Simulation summary

formula	symmetry	system	theory	result
Ag<sub>2</sub>SnBi	Pbcm	-	r2SCAN+rVV10	mean atoms-in-molecules (AIM) basin volume for Ag 20.5 Å3; mean atoms-in-molecules (AIM) basin volume for Sn 25.2 Å3; mean atoms-in-molecules (AIM) basin volume for Bi 29.6 Å3
K2Cu3RhF12	C2	-	DFT (r2SCAN)	distance to the convex hull 31 meV per atom; cohesive energy E<sub>c</sub> 3.75 eV atom⁻¹; density 3.65 g cm⁻³
AlH<sub>2</sub>P<sub>3</sub>O<sub>10</sub>	P2<sub>1</sub>/c	-	hybrid DFT (HSE06)	theoretical energy band gap 8.00 eV
CH<sub>3</sub>N<sub>5</sub>OZn	Pbcm	-	r2SCAN+rVV10	in-plane electron mass 2.9 m₀; conduction-band density-of-states effective mass 2.9 m₀; effective density of states for electrons at T = 300 K 1.3e+20 cm⁻³; energy of the next conduction band above the lowest one 0.02 eV; effective mass of holes 4.5 m₀; in-plane effective mass of holes 3.9 m₀
Ac2ZnRhO6	P21/c	-	DFT (r2SCAN)	theoretical energy band gap 0.20 eV
BiCdS<sub>2</sub>Cl	Pnma	-	DFT (r2SCAN)	Bi–S nearest-neighbor distance 2.60 angstrom; Cd–S nearest-neighbor distance 2.60 angstrom; Cd–Cl nearest-neighbor distance 2.67 angstrom
PtSeO<sub>3</sub>	P2<sub>1</sub>/m	-	r2SCAN+rVV10	C11 68.0 GPa; C12 32.5 GPa; C13 30.5 GPa; C22 116 GPa; C23 38.8 GPa; C33 35.2 GPa
LaY<sub>2</sub>Ag	P4mm	-	DFT (r2SCAN)	La 5d projected DOS at the Fermi level (states/eV per La atom) 0.99; La 4f projected DOS at the Fermi level (states/eV per La atom) 0.11; Y 4d projected DOS at the Fermi level (states/eV per Y atom) 0.90; Ag 4d projected DOS at the Fermi level (states/eV per Ag atom) 0.057
Sc<sub>3</sub>Ir	Cmcm	-	DFT (r2SCAN)	Sc–Ir nearest-neighbor distance 2.68 angstrom
Na<sub>2</sub>HgSI<sub>2</sub>	Cmcm	-	r2SCAN+rVV10	EFG V<sub>zz</sub> (Na) -0.45 ×10²¹ V/m²; Na-site field-gradient asymmetry parameter 0.86; Na quadrupolar coupling constant C<sub>Q</sub> (absolute value) 1.13 MHz; max. NQR freq. (Na) 0.633 MHz; EFG V<sub>zz</sub> (S) -16.5 ×10²¹ V/m²; S-site field-gradient asymmetry parameter 0.12
ScTi<sub>2</sub>Se<sub>4</sub>	C2/m	-	DFT (r2SCAN)	C44 43.4 GPa; C55 42.1 GPa; C66 41.7 GPa; C15 -2.0 GPa; C25 5.5 GPa; C35 10.5 GPa
Sr2LaRh4Sn3	P-4m2	-	DFT (r2SCAN)	worst-axis ρ<sub>0λ</sub> 180 ×10⁻¹⁶ Ω m²
Cs4SrPb3F12	Im-3m	-	DFT (r2SCAN)	5p orbital population per Cs atom (occupied states) 5.9; barycentre of the filled part of the Cs 5p band referenced to the valence band edge E<sub>v</sub> -7.72 eV; 6s orbital population per Pb atom (occupied states) 1.9; barycentre of the filled part of the Pb 6s band referenced to the valence band edge E<sub>v</sub> -5.31 eV; 6p orbital population per Pb atom (occupied states) 0.7; barycentre of the filled part of the Pb 6p band referenced to the valence band edge E<sub>v</sub> -4.35 eV
La3Ru2In3	C2/m	99Ru Mössbauer spectrum	DFT (r2SCAN)	Ru Mössbauer shift δ (w.r.t. Ru metal) -0.35 mm/s; Ru quadrupole interaction eQV_zz 1.29 mm/s; EFG V<sub>zz</sub> (Ru) 16.7 ×10²¹ V/m²; Ru-site field-gradient asymmetry parameter 0.69
Ag2Sn3Se8	C2/m	-	r2SCAN+rVV10	4d orbital population per Ag atom (occupied states) 9.7; mean energy of the filled silver 4d states measured from the Fermi level -4.01 eV; 5s orbital population per Sn atom (occupied states) 1.3; mean energy of the filled tin 5s states measured from the Fermi level -7.81 eV; 5p orbital population per Sn atom (occupied states) 2.1; 4p orbital population per Se atom (occupied states) 4.5
KSb2Se4	P-1	-	r2SCAN+rVV10	B 17.2 GPa
Rb3SrCu2Cl9	P-3m1	-	hybrid DFT (HSE06)	largest absolute integrated magnetization in any Cu atomic sphere 0.71 μB
RbBiIF<sub>3</sub>	C2/m	-	DFT (r2SCAN)	theoretical smallest direct gap including spin–orbit coupling (SOC) 2.66 eV
CaBi<sub>2</sub>HfO<sub>6</sub>	R3	-	hybrid DFT (HSE06)	theoretical direct band gap 4.37 eV; theoretical E<sub>g</sub>^SOC 3.69 eV; theoretical smallest direct gap including spin–orbit coupling (SOC) 3.74 eV
MgTi6S12	C2/m	-	DFT (r2SCAN)	imaginary part of the interband dielectric function at 3 eV 4.0; imaginary part of the interband dielectric function at 5 eV 9.1
inverse Heusler Fe<sub>2</sub>CuAl	-	-	DFT (r2SCAN)	optical dielectric constant (real part, 633 nm) 1.3; Im(ε) at 633 nm 15
La<sub>6</sub>TiGe<sub>2</sub>S<sub>14</sub>	P3	-	DFT (r2SCAN)	5d orbital population per La atom (occupied states) 1.7; 4f orbital population per La atom (occupied states) 0.2; barycentre of the filled part of the La 4f band referenced to the valence band edge E<sub>v</sub> -2.85 eV; 3d orbital population per Ti atom (occupied states) 2.7; barycentre of the filled part of the Ti 3d band referenced to the valence band edge E<sub>v</sub> -1.70 eV; 4s orbital population per Ge atom (occupied states) 1.1
TlCrHfSe<sub>4</sub>	P2/m	-	r2SCAN+rVV10	magnetic moment 0.00 μB/atom
CaFeSn<sub>3</sub>	I4mm	-	DFT (r2SCAN)	V/N 24.8 A^3/atom
NbCoPt<sub>6</sub>	C2/m	-	DFT (r2SCAN)	theoretical E<sub>g</sub>^SOC 0.00 eV
Au<sub>4</sub>Zn<sub>5</sub>	I4/mmm	-	DFT (r2SCAN)	reflectance at 450 nm 74 %; reflectance at 550 nm 78 %; reflectance at 633 nm 80 %; reflectance at 650 nm 80 %
Cs<sub>2</sub>TlAcCl<sub>6</sub>	P2<sub>1</sub>/c	-	r2SCAN+rVV10	5p orbital population per Cs atom (occupied states) 6.0; barycentre of the filled part of the Cs 5p band referenced to the valence band edge E<sub>v</sub> -6.60 eV; 6s orbital population per Tl atom (occupied states) 1.9; barycentre of the filled part of the Tl 6s band referenced to the valence band edge E<sub>v</sub> -2.76 eV; 6p orbital population per Tl atom (occupied states) 0.7; 6d orbital population per Ac atom (occupied states) 1.6
Ba<sub>4</sub>IrPt	C2/c	-	r2SCAN+rVV10	Ba–Ir nearest-neighbor distance 2.85 angstrom; Ba–Pt nearest-neighbor distance 3.04 angstrom
ZrAgZn	C2/m	-	DFT (r2SCAN)	unscreened Drude plasma energy 3.71 eV; unscreened plasma energy (minimum over polarisation directions) 3.28 eV; energy of the lowest-lying plasmon 13.07 eV; plasmonic figure of merit −ε′/ε″ at 633 nm 0.18; total solar absorptance of an opaque surface 41 %; T<sub>lum</sub> (film thickness 10 nm) 25 %
NiO<sub>2</sub>	R-3m	-	r2SCAN+U+rVV10 shifted to the HSE06 gap	threshold energy for direct absorption of 1 per micrometer 2.89 eV; theoretical energy difference ΔE (absorption onset minus band gap) 0.33 eV; threshold energy for direct absorption of 10 per micrometer 3.06 eV; optical absorption coefficient for vertical transitions at a wavelength of 589 nm 0.00 per μm; photovoltaic efficiency limit of a 0.5 μm film from direct optical transitions 5.1 %
HfZrFeCu	F-43m	-	DFT (r2SCAN)	mean atoms-in-molecules (AIM) basin volume for Hf 15.3 Å3; mean atoms-in-molecules (AIM) basin volume for Zr 14.7 Å3; mean atoms-in-molecules (AIM) basin volume for Fe 19.0 Å3; mean atoms-in-molecules (AIM) basin volume for Cu 17.4 Å3
Mn<sub>2</sub>Ga	Pnma	-	DFT (r2SCAN)	maximum local spin magnetic moment μ<sub>spin</sub> within a sphere 3.61 μB; average spin splitting within 1 eV below the valence band maximum 0.061 eV; splitting between spin-up and spin-down bands averaged over the bottom 1 eV of empty states 0.067 eV; max. current spin polarization P<sub>max</sub> 12 %; energy of the most stable non-altermagnetic spin configuration with respect to the most stable altermagnetic one 6.1 meV per magnetic atom